We ran LAK + Boltzmann transport with a constant mean free path on Rh₂MoO₆ [P4₂/mnm] (r2SCAN-relaxed structure) (remark: not checked against measurements; it has a gap, or nearly one, in some functional, so may be no metal) and found that its transverse ordinary magnetoresistance Δρ/ρ_0 (three-axis mean, B × mean free path = 100 T·nm) is 0.92 %, its transverse ordinary magnetoresistance Δρ/ρ_0 (three-axis mean, B × mean free path = 1000 T·nm) is 61 %, its longitudinal orbital MR ratio [ρ(B) − ρ(0)]/ρ(0) at Bℓ = 100 T nm, three-axis mean is 0.088 % and its longitudinal orbital MR ratio [ρ(B) − ρ(0)]/ρ(0) at Bℓ = 1000 T nm, three-axis mean is 3.0 %.
We ran HSE06 + Boltzmann transport with a constant mean free path on Y₂CH₂ [P3̄m1] (r2SCAN-relaxed structure) (remark: not checked against measurements; its Fermi surface is small, so slight doping could change this greatly) and found that its transverse ordinary magnetoresistance Δρ/ρ_0 (three-axis mean, B × mean free path = 100 T·nm) is 2.4 %, its transverse ordinary magnetoresistance Δρ/ρ_0 (three-axis mean, B × mean free path = 1000 T·nm) is 170 %, its longitudinal orbital MR ratio [ρ(B) − ρ(0)]/ρ(0) at Bℓ = 100 T nm, three-axis mean is 0.47 % and its longitudinal orbital MR ratio [ρ(B) − ρ(0)]/ρ(0) at Bℓ = 1000 T nm, three-axis mean is 9.6 %.
We ran r2SCAN + spin-orbit coupling + Boltzmann transport with a constant mean free path on LiGa [Fd-3m] (r2SCAN structure) (remark: not checked against measurements) and found that its transverse ordinary magnetoresistance Δρ/ρ_0 (three-axis mean, B × mean free path = 100 T·nm) is 6.3 %, its transverse ordinary magnetoresistance Δρ/ρ_0 (three-axis mean, B × mean free path = 1000 T·nm) is 200 %, its longitudinal orbital MR ratio [ρ(B) − ρ(0)]/ρ(0) at Bℓ = 100 T nm, three-axis mean is 4.0 % and its longitudinal orbital MR ratio [ρ(B) − ρ(0)]/ρ(0) at Bℓ = 1000 T nm, three-axis mean is 78 %.
When Sc3RhC4 [Immm] (r2SCAN structure, axes a < b < c) is calculated with HSE06 + Boltzmann transport with a constant mean free path (remark: not checked against measurements; the lattice has imaginary phonons at 295 K in one or more functionals), the transverse ordinary magnetoresistance Δρ/ρ_0 (three-axis mean, B × mean free path = 100 T·nm) is 0.59 %, the transverse ordinary magnetoresistance Δρ/ρ_0 (three-axis mean, B × mean free path = 1000 T·nm) is 25 %, the longitudinal orbital MR ratio [ρ(B) − ρ(0)]/ρ(0) at Bℓ = 100 T nm, three-axis mean is 0.18 % and the longitudinal orbital MR ratio [ρ(B) − ρ(0)]/ρ(0) at Bℓ = 1000 T nm, three-axis mean is 5.1 %.
We ran PBEsol + Boltzmann transport with a constant mean free path on Ir₃Sn₇ [Im3̄m] (r2SCAN-relaxed structure) (remark: not checked against measurements) and found that its transverse ordinary magnetoresistance Δρ/ρ_0 (three-axis mean, B × mean free path = 100 T·nm) is 4.6 %, its transverse ordinary magnetoresistance Δρ/ρ_0 (three-axis mean, B × mean free path = 1000 T·nm) is 170 %, its longitudinal orbital MR ratio [ρ(B) − ρ(0)]/ρ(0) at Bℓ = 100 T nm, three-axis mean is 1.7 % and its longitudinal orbital MR ratio [ρ(B) − ρ(0)]/ρ(0) at Bℓ = 1000 T nm, three-axis mean is 8.5 %.
When L12 TiPd₃ (r2SCAN-relaxed structure) is calculated with r2SCAN + Boltzmann transport with a constant mean free path (remark: not checked against measurements), the transverse ordinary magnetoresistance Δρ/ρ_0 (three-axis mean, B × mean free path = 100 T·nm) is 0.73 %, the transverse ordinary magnetoresistance Δρ/ρ_0 (three-axis mean, B × mean free path = 1000 T·nm) is 37 %, the longitudinal orbital MR ratio [ρ(B) − ρ(0)]/ρ(0) at Bℓ = 100 T nm, three-axis mean is 0.12 % and the longitudinal orbital MR ratio [ρ(B) − ρ(0)]/ρ(0) at Bℓ = 1000 T nm, three-axis mean is 0.63 %.
When RhB [P63/mmc] (r2SCAN structure) is calculated with r2SCAN + spin-orbit coupling + Boltzmann transport with a constant mean free path (remark: not checked against measurements), the transverse ordinary magnetoresistance Δρ/ρ_0 (three-axis mean, B × mean free path = 100 T·nm) is 0.42 %, the transverse ordinary magnetoresistance Δρ/ρ_0 (three-axis mean, B × mean free path = 1000 T·nm) is 28 %, the longitudinal orbital MR ratio [ρ(B) − ρ(0)]/ρ(0) at Bℓ = 100 T nm, three-axis mean is 0.18 % and the longitudinal orbital MR ratio [ρ(B) − ρ(0)]/ρ(0) at Bℓ = 1000 T nm, three-axis mean is 12 %.
We ran PBEsol + Boltzmann transport with a constant mean free path on LaZnGa [P63/mmc] (r2SCAN structure) (remark: not checked against measurements) and found that its transverse ordinary magnetoresistance Δρ/ρ_0 (three-axis mean, B × mean free path = 100 T·nm) is 2.2 %, its transverse ordinary magnetoresistance Δρ/ρ_0 (three-axis mean, B × mean free path = 1000 T·nm) is 74 %, its longitudinal orbital MR ratio [ρ(B) − ρ(0)]/ρ(0) at Bℓ = 100 T nm, three-axis mean is 0.65 % and its longitudinal orbital MR ratio [ρ(B) − ρ(0)]/ρ(0) at Bℓ = 1000 T nm, three-axis mean is 12 %.
We ran r2SCAN + spin-orbit coupling + Boltzmann transport with a constant mean free path on YNi4Si [Cmmm] (r2SCAN structure, axes c < a < b) (remark: not checked against measurements) and found that its transverse ordinary magnetoresistance Δρ/ρ_0 (three-axis mean, B × mean free path = 100 T·nm) is 1.5 %, its transverse ordinary magnetoresistance Δρ/ρ_0 (three-axis mean, B × mean free path = 1000 T·nm) is 44 %, its longitudinal orbital MR ratio [ρ(B) − ρ(0)]/ρ(0) at Bℓ = 100 T nm, three-axis mean is 0.87 % and its longitudinal orbital MR ratio [ρ(B) − ρ(0)]/ρ(0) at Bℓ = 1000 T nm, three-axis mean is 23 %.
We ran LAK + Boltzmann transport with a constant mean free path on LuCuSb₂ [P4/nmm] (r2SCAN-relaxed structure) (remark: not checked against measurements) and found that its transverse ordinary magnetoresistance Δρ/ρ_0 (three-axis mean, B × mean free path = 100 T·nm) is 3.0 %, its transverse ordinary magnetoresistance Δρ/ρ_0 (three-axis mean, B × mean free path = 1000 T·nm) is 62 %, its longitudinal orbital MR ratio [ρ(B) − ρ(0)]/ρ(0) at Bℓ = 100 T nm, three-axis mean is 2.0 % and its longitudinal orbital MR ratio [ρ(B) − ρ(0)]/ρ(0) at Bℓ = 1000 T nm, three-axis mean is 30 %.
When Zr5Sn3Si [P63/mcm] (r2SCAN structure) is calculated with r2SCAN + spin-orbit coupling + Boltzmann transport with a constant mean free path (remark: not checked against measurements), the transverse ordinary magnetoresistance Δρ/ρ_0 (three-axis mean, B × mean free path = 100 T·nm) is 3.8 %, the transverse ordinary magnetoresistance Δρ/ρ_0 (three-axis mean, B × mean free path = 1000 T·nm) is 82 %, the longitudinal orbital MR ratio [ρ(B) − ρ(0)]/ρ(0) at Bℓ = 100 T nm, three-axis mean is 1.6 % and the longitudinal orbital MR ratio [ρ(B) − ρ(0)]/ρ(0) at Bℓ = 1000 T nm, three-axis mean is 20 %.
When SrTl₂ [P6₃/mmc] (r2SCAN-relaxed structure) is calculated with r2SCAN + Boltzmann transport with a constant mean free path (remark: not checked against measurements), the transverse ordinary magnetoresistance Δρ/ρ_0 (three-axis mean, B × mean free path = 100 T·nm) is 4.6 %, the transverse ordinary magnetoresistance Δρ/ρ_0 (three-axis mean, B × mean free path = 1000 T·nm) is 140 %, the longitudinal orbital MR ratio [ρ(B) − ρ(0)]/ρ(0) at Bℓ = 100 T nm, three-axis mean is 2.0 % and the longitudinal orbital MR ratio [ρ(B) − ρ(0)]/ρ(0) at Bℓ = 1000 T nm, three-axis mean is 25 %.